According to r2SCAN+rVV10, the band of the Si-O stretch of OH bonded to Si (the lower in wavenumber of 2 such; 2 modes per cell) at the reacting site after the step O-Ru(C5H5)(CO)2* + H2O → O-Ru(OH)(CO)2* + CpH (earlier: RuCpEt(CO)2 binds at O-H and loses Et as C2H6) on α-cristobalite SiO2(101) slab bearing 4.9 single silanols (≡Si-OH) per square nanometer of surface (simulation cell of 1.6 nm²) (remark: not checked against measurements; the product may have lower forms) has an infrared band strength per cell for out-of-plane polarisation of 130 km/mol.